{"formula": "tetragonal HfTiMnRh (110) surface", "sg": "P4mm", "case": "6.5 Å film", "xc": "r²SCAN", "remark": "doubtful", "density of states within about 0.2 eV of the Fermi level [states/eV per atom]": 0.835, "spin polarisation near the Fermi level [%]": -43.68, "largest spin moment on one atom [μB]": 3.394}
{"formula": "tetragonal NaFeP (101) surface", "sg": "P4/nmm", "case": "16.4 Å film", "xc": "optPBE-vdW", "density of states within about 0.2 eV of the Fermi level [states/eV per atom]": 0.500, "spin polarisation near the Fermi level [%]": -9.14, "largest spin moment on one atom [μB]": 1.550}
{"formula": "Hf5CN4", "sg": "C2/m", "case": "(110) surface, 9.1 Å film", "xc": "LDA", "density of states within about 0.2 eV of the Fermi level [states/eV per atom]": 0.333}
{"formula": "cubic Al12Si (001) surface", "sg": "Im-3", "case": "11.4 Å film", "xc": "HISS", "density of states within about 0.2 eV of the Fermi level [states/eV per atom]": 0.325}
{"formula": "rhombohedral Nb2V3Mo2 (10-11) surface", "sg": "R-3m", "case": "3.7 Å film", "xc": "r²SCAN", "density of states within about 0.2 eV of the Fermi level [states/eV per atom]": 1.188}
{"formula": "AuCu5Sn6", "sg": "R-3", "case": "(11-20) surface, 10.8 Å film", "xc": "EV93", "density of states within about 0.2 eV of the Fermi level [states/eV per atom]": 0.424}
{"formula": "Mo2Ru3Ni", "sg": "P3m1", "xc": "HSE06", "density of states within about 0.2 eV of the Fermi level [states/eV per atom]": 0.787}
{"formula": "BaPb3", "case": "(0001) film, about 14 Å thick, with Sb for the outermost Pb", "xc": "HSE06", "density of states within about 0.2 eV of the Fermi level [states/eV per atom]": 0.532}
{"formula": "Hf2ZnC", "case": "slab model of the (10-10) surface, about 8 Å thick (on the ordered crystal's own axes), with In for the outermost Zn", "xc": "HSE06", "density of states within about 0.2 eV of the Fermi level [states/eV per atom]": 0.430}
{"formula": "hexagonal Mg3Hf3Zr (0001) surface", "sg": "P63/m", "case": "9.9 Å film", "xc": "N12", "density of states within about 0.2 eV of the Fermi level [states/eV per atom]": 1.017}
{"formula": "HfRuSb", "sg": "F-43m", "case": "(110) surface, 8.8 Å film", "xc": "PBEsol", "density of states within about 0.2 eV of the Fermi level [states/eV per atom]": 1.016}
{"formula": "tetragonal CaZrIr2 (110) surface", "sg": "P4/mmm", "case": "4.5 Å film", "xc": "PBEsol", "density of states within about 0.2 eV of the Fermi level [states/eV per atom]": 0.642}
{"formula": "TaCu2", "sg": "P6/mmm", "xc": "rev-vdW-DF2", "density of states within about 0.2 eV of the Fermi level [states/eV per atom]": 0.330, "mean Fermi velocity [10⁵ m/s]": 5.354}
{"formula": "orthorhombic AuAg", "sg": "Pmma", "xc": "AM05", "density of states within about 0.2 eV of the Fermi level [states/eV per atom]": 0.279, "mean Fermi velocity [10⁵ m/s]": 11.89}
{"formula": "tetragonal LaPd2Ga2 (100) surface", "sg": "P4/nmm", "case": "6.6 Å film", "xc": "PBEsol", "density of states within about 0.2 eV of the Fermi level [states/eV per atom]": 0.625}
{"formula": "hexagonal Mg2Ga (0001) surface", "sg": "P63/mmc", "case": "7.2 Å film", "xc": "MS2", "remark": "doubtful", "density of states within about 0.2 eV of the Fermi level [states/eV per atom]": 0.462}
{"formula": "PdAl2", "case": "slab model of the (110) surface, about 15 Å thick, with Ga for the outermost Al", "xc": "PBEsol", "density of states within about 0.2 eV of the Fermi level [states/eV per atom]": 0.402}
{"formula": "orthorhombic InAu2Sb (100) surface", "sg": "Pmmn", "case": "4.3 Å film", "xc": "PBEsol", "density of states within about 0.2 eV of the Fermi level [states/eV per atom]": 0.758}
{"formula": "orthorhombic ScTi2N2 (010) surface", "sg": "Immm", "case": "10.3 Å film", "xc": "r²SCAN", "density of states within about 0.2 eV of the Fermi level [states/eV per atom]": 0.602}
{"formula": "monoclinic Ta2Mo (100) surface", "sg": "C2/m", "case": "4.0 Å film", "xc": "r2SCAN+SOC", "remark": "doubtful", "density of states within about 0.2 eV of the Fermi level [states/eV per atom]": 1.423}
{"formula": "Zr5NiZn4", "sg": "P4/mmm", "xc": "r2SCAN+rVV10", "density of states within about 0.2 eV of the Fermi level [states/eV per atom]": 0.727}
{"formula": "tetragonal Ti5WRu4", "sg": "P4/mmm", "xc": "PBEsol", "density of states within about 0.2 eV of the Fermi level [states/eV per atom]": 0.488, "shear modulus (Hill average) [GPa]": 107.1, "Young's modulus (Hill average) [GPa]": 277.7, "elastic constant C11 [GPa]": 403.6, "elastic constant C12 [GPa]": 150.4, "elastic constant C13 [GPa]": 134.4}
{"formula": "tetragonal Y4HfRh5 (110) surface", "sg": "P4/mmm", "case": "9.4 Å film", "xc": "vdW-DF3-opt1", "density of states within about 0.2 eV of the Fermi level [states/eV per atom]": 0.709}
{"formula": "U2Co2In", "sg": "P4/mbm", "case": "(100) surface, 11.0 Å film", "xc": "PBEsol", "density of states within about 0.2 eV of the Fermi level [states/eV per atom]": 1.900, "spin polarisation near the Fermi level [%]": 26.81, "largest spin moment on one atom [μB]": 1.675}